With HSE06 on r2SCAN geometries, we obtain for an O atom (neighbours Zn at 2.03 Å (which has 4 O), In at 2.10 Å (5 O), In at 2.13 Å (6 O), Zn at 2.19 Å (5 O); H at 2.18 Å; 2.18 Å from the defect) at interstitial H (charge 0; as H on metal; nearest metals Zn at 1.9 Å, Zn at 2.8 Å, Zn at 3.0 Å, In at 3.0 Å and In at 3.1 Å) in a-InZnO (In:Zn = 5:1) (remark: a learned potential made the glass; this form is never the stable one in HSE06) a ¹⁷O Fermi contact term of -80.0 MHz, a smallest-magnitude principal component of the oxygen-17 hyperfine interaction of -59.0 MHz, a ¹⁷O hyperfine tensor eigenvalue of second-largest magnitude of -59.0 MHz and a ¹⁷O hyperfine coupling A_zz (largest-magnitude principal value) of -121 MHz. Calculations on lone sodium adatom on suspended monolayer 1H-WSe2 with one oxygen dopant replacing an Se atom of the upper face (at the top of the penetration barrier) with r2SCAN+rVV10 yield a z coordinate relative to the sheet's mid-plane of -0.92 angstrom, a Bader charge of Na of 0.79 e, a Hirshfeld-partitioned spin magnetization on Na of 0.01 Bohr magnetons, a N↑ − N↓ of 1 Bohr magnetons, a nearest-neighbour Na–O distance of 2.23 angstrom and a nearest-neighbour Na–Se distance of 2.42 angstrom. With HSE06 (relaxed in HSE06), we obtain for H_i in a-In-Ga-Zn-O (In:Ga:Zn = 1:4:1) (sample #5 (174 atoms), Fermi level at the CBM, relative to ½H2) (remark: a learned potential made the glass; not checked against measurements) a formation energy at the most stable site in charge state +1 of -0.91 eV, a minimum E_form over sites (q = -1, non-hydride structures omitted at q = -1) of 0.33 eV and an energy of formation at the most favourable site as a hydroxyl group with two neighbouring trapped electrons (charge -1) of 0.07 eV. Calculations on hexagonal vanadium diboride with HSE06 hybrid DFT (remark: not checked against measurements; this method has a lower state, which isn't used) yield a spin-summed Fermi surface area of 40.1 Å⁻², a v_F (Fermi-surface average) of 6.84 ×10⁵ m/s and a Fermi-level DOS per atom of 0.326 states/(eV atom). Calculations on the Hf + W system (two neutral atoms in free space) (most stable electronic state found, E = 0 for the dissociated atoms) with scalar-relativistic Hartree-Fock (remark: not checked against measurements) yield an interatomic potential at 0.4 Å of 10114.6 eV, an interatomic potential at 0.45 Å of 7054.7 eV, an interatomic potential at 0.5 Å of 4961.1 eV, an interatomic potential at 0.6 Å of 2519.0 eV, an interatomic potential at 0.7 Å of 1346.6 eV and an interatomic potential at 0.8 Å of 759.0 eV. Calculations on germanium at the aluminum position in wurtzite aluminium nitride (energetically preferred configuration in each charge state) with HSE06 hybrid DFT (remark: not checked against measurements) yield a lowest principal value of the elastic dipole tensor for q = -1, E_F = E_VBM (positive = expansive) of 11.6 eV, an intermediate principal value of the force dipole tensor (elastic dipole, positive for dilation of the crystal) in the -1 charge state, E_F at the valence band top of 11.6 eV and an elastic dipole tensor, max. principal value (q = -1, E_F at VBM, > 0 for expansion) of 12.9 eV. With ωB97M-V//ωB97X-D3(BJ), we obtain for gaseous Ni(OAc)2⁺ (cation of: bis(acetato)nickel) a spin multiplicity of the ground state of 2. Calculations on the 11 O atoms (those within 4 Å of the defect) at an O vacancy (charge +2; the missing O was bonded to 1 In, 1 Ga and 2 Zn; nearest metals Zn at 1.7 Å, In at 2.3 Å, Ga at 2.5 Å, Zn at 3.1 Å and Zn at 3.3 Å) in amorphous In-Ga-Zn oxide (In:Ga:Zn = 1:1:2) with r2SCAN meta-GGA (remark: not checked against measurements; a learned potential made the glass; includes a lasting rearrangement of the glass; without the cell's charged background, about 0.2 eV higher per unit of positive charge) yield an average initial-state O 1s core-level binding energy shift relative to the same atoms in the defect-free structure of 0.32 eV. With r2SCAN meta-GGA, we obtain for the substitutional Mo-F pair (both on Cu sites) in copper [Fm-3m] (108-site supercell, 4.58 Å apart, on lattice sites 4.37 Å apart, sharing no host neighbours) a shortest F-Cu interatomic distance of 2.24 angstrom and an off-center displacement of F of 0.38 angstrom. Calculations on CaNi2P2 [I4/mmm] (r2SCAN structure) with HSE06 hybrid DFT yield a ρ₀λ product along a (constant mean free path approximation) of 13.5 ×10⁻¹⁶ Ω m², a (ρ₀λ)_c, constant mean free path of 10.8 ×10⁻¹⁶ Ω m² and a ρ×λ figure of merit (constant mean free path, from the isotropic average of the conductivity tensor) of 12.5 ×10⁻¹⁶ Ω m². With LAK on r2SCAN geometries, we obtain for a Zn atom (bonded to 5 O; 3.64 Å from the defect) at an O vacancy (charge 0; the missing O was bonded to 3 In and 1 Zn; nearest metals In at 2.0 Å, In at 2.4 Å, Zn at 2.6 Å, In at 2.8 Å and Zn at 3.4 Å) in a-InZnO (In:Zn = 1:1) (remark: such values missed their lab check; a learned potential made the glass) a QCC C_Q for Zn-67 of 8.7 MHz. With HSE06 hybrid DFT, we obtain for Zr5Rh2In4 [Pbam] (r2SCAN structure, axes c < a < b) a Sharvin conductance per unit area through the (111) plane of 0.328 ×10¹⁵ S/m². With B2GP-PLYP-D3(BJ)//ωB97X-D3(BJ), we obtain for the gas-phase dissociation Mg(tBu)Cl → Mg(tBu) + Cl (remark: not checked against measurements) a BDE(0 K) of 4.73 eV. With r2SCAN meta-GGA, we obtain for GaN (wurtzite), O content 6.25% of anion sites, compensating cation vacancies 2.08% of cation sites (Ga47N45O3 supercell, zero stress) (remark: not checked against measurements) an open-circuit longitudinal sound velocity along the c axis of 7.97 km s⁻¹. With ωB97M-V without VV10//ωB97X-D3(BJ), we obtain for gaseous Ni(O2CH) (name: (formato)nickel) a μ_tot of 2.68 D. Calculations on TS2 (Si–N bond cleavage, SiCN model cluster Si(NH2)3-NHCH3, aqueous F⁻ etchant) (3 further explicit waters, etchant at 1 mol/L, associative path; at this point: H transfer) with B3LYP-D4/C-PCM yield a Si(central)–N(leaving) bond length of 1.907 angstrom and a magnitude of the unstable-mode frequency of 959 1/cm. With RPBE//rev-vdW-DF2, we obtain for adsorbed PtF5 on the Si-terminated (011) facet of PtSi (axes chosen so that b < a < c) (remark: the same calculation in rev-vdW-DF2 missed its lab check; some starts fell apart, so it may be short-lived) an E_ads (negative if bound) of -5.24 eV and a formation energy relative to Pt(s), HF(g) and H2(g) of 2.36 eV. With HSE06 on r2SCAN geometries, we obtain for an O atom (bonded to 1 In and 3 Ga; 3.13 Å from the defect) at an O vacancy holding one H (charge -1; as H on metal; the missing O was bonded to 1 In and 2 Ga; nearest metals In at 1.6 Å, Ga at 1.7 Å, Ga at 2.0 Å, Zn at 3.4 Å and In at 3.8 Å) in a-InGaZnO (In:Ga:Zn = 1:2:1) (remark: such values missed their lab check; a learned potential made the glass; metals trap two of the electrons, and in HSE06 such forms are almost never as stable as charge +1) an oxygen-17 quadrupolar coupling C_Q of -3.70 MHz. With LDA on r2SCAN+rVV10 geometries, we obtain for a substrate-free ZrO2 film with a thickness of 8 cation layers, cut parallel to the (011) plane of the polar Pca21 crystal (polar axis ∥ c, 3 O_ads (peroxide)/38 Å² on each face) (remark: not checked against measurements; includes the effect of the field from its faces' net charge; rough, as the bare film leaves this phase) an oxygen adsorption energy E_ads per adatom in the peroxo configuration, with respect to the clean film and O2 (exothermic if negative) of 0.300 eV. With B2GP-PLYP-D3(BJ)//ωB97X-D3(BJ), we obtain for the gas-phase dissociation Te(tBu)2 → Te(tBu) + tBu (remark: not checked against measurements) a BDE(0 K) of 1.93 eV. Calculations on an I atom (in HfI3; bonded to Hf) of the adsorbed product of the step O-H* + HfI4 → O-HfI3* + HI on hydroxylated (-111) surface of monoclinic HfO2 with 2.3 terminal and 2.3 bridging OH groups per nm² (adsorbate coverage of 0.76 per nm²) with r2SCAN on r2SCAN+rVV10 geometries (remark: the product may have lower forms) yield a Q_Bader of I (ground state) of -0.57 e, a Bader charge of I with the core hole (hole charge included) of 0.14 e and a Bader electrons gained by the adsorbate upon core-hole creation (overestimates the charge transfer) of 0.23. With ωB97M(2)//PBE0-D3(BJ), we obtain for the gas-phase reaction Rh(iPr-amd)(C2H4)2 + H2 → RhH(C2H4)2 + HiPr-amd (iPr-amd: N,N'-diisopropylacetamidinato) (remark: not checked against measurements) a reaction enthalpy ΔH_r at T = 298 K of 107.1 kJ mol⁻¹. Calculations on an In atom (bonded to 5 O; to 6 O without the defect; 2.75 Å from the defect) at interstitial H (charge -1; as a hydroxyl; nearest metals Ga at 2.4 Å, Ga at 2.4 Å, In at 2.6 Å, In at 2.7 Å and In at 2.9 Å) in a-InGaZnO4 (cooling rate 3 K/ps) with HSE06 on r2SCAN geometries (remark: such values missed their lab check, which had only other elements; a learned potential made the glass; metals trap two of the electrons, and in HSE06 such forms are almost never as stable as charge +1) yield a C_Q (e²qQ/h) of ¹¹⁵In of 400 MHz. Calculations on the NH adsorbate layer on the mixed Mo–Si termination of tetragonal MoSi2(110) (surface cell area 1.25 nm²) with rev-vdW-DF2 (remark: the surface itself rearranges; at best metastable in rev-vdW-DF2; may be far too high, as forms that rebuild the surface were set aside) yield a surface work function at 13.6 adsorbates/nm² of 3.84 eV, a mean net charge per adsorbate from Bader analysis, coverage 13.6 per nm² of -1.41 e, a surface work function at 15.2 adsorbates/nm² of 3.87 eV and a mean net charge per adsorbate from Bader analysis, coverage 15.2 per nm² of -1.37 e.